polar orthorhombic Hf$_{0.5}$Zr$_{0.5}$O$_{2}$ (space group 29) with cation-site Ca at 6.25% and compensating O vacancies on 3.12% of the O sublattice, (001) film under +2% biaxial strain, one quasirandom Hf$_{15}$Zr$_{15}$Ca$_{2}$O$_{62}$ supercell, lowest of the unconstrained polarization-reversal paths found, 32 f.u. reversed / HSE06 on r2SCAN+rVV10 geometries (remark: not checked against measurements; its saddle is one of uniform reversal) / polarization reversal barrier 25.6 meV per formula unit
6-cation-layer (100) free-standing slab of ZnO in the body-centred tetragonal (P42/mnm) phase, orientation referred to a 5.5 Å × 5.5 Å × 3.3 Å cell, 2×1 periodic cell, after adsorption of 2 H$_{2}$O per 36 Å² on each face / r2SCAN+rVV10 (remark: not checked against measurements; sensitive to the arrangement of H; the k-mesh can miss a band edge) / electron affinity from the bulk CBM, averaged over both surfaces 4.49 eV
surface-fluorinated ($\bar{1}$11)-oriented monoclinic HfO$_{2}$ (fluorine areal density 18.3 nm⁻²), C atom (bonded to 3 H and C) of intact adsorbed AlMe2(OiPr), adsorbate coverage of 0.76 per nm² / r2SCAN ΔSCF on r2SCAN+rVV10 geometries (remark: its lab check passed, but had no case like this; the surface is metastable, as it has a lower form; a bond of the surface opens) / C 1s core ionization energy (relative to the vacuum level of the surface with no adsorbate, calibrated using one experimental peak) 291.93 eV
amorphous ternary oxide containing indium and gallium in a mole ratio of 2 to 1, O atom (bonded to 3 In; 2.75 Å from the defect) at an O vacancy (charge +2; the missing O was bonded to 2 In and 2 Ga; nearest metals In at 2.1 Å, Ga at 2.2 Å, In at 2.2 Å, Ga at 2.5 Å and Ga at 3.7 Å) / LAK on r2SCAN geometries (remark: such values missed their lab check; a learned potential made the glass) / C_Q(¹⁷O) 4.34 MHz